Simulation summary

crystal  space group  functional  result
ScPd5As  P4/mmm  SevenNet-l3i5 (machine-learned potential)  atomic volume 16.5 Å³ per atom
BaCaN12  Pm  vdW-DF-cx  E<sub>form</sub> -0.27 eV atom⁻¹
gallium arsenide  #194  HSE06  density of states within about 0.2 eV of the Fermi energy 0.308 states/eV per atom
Rb<sub>2</sub>N<sub>3</sub>I  #127  optB88-vdW  atomic volume 25.9 Å³ per atom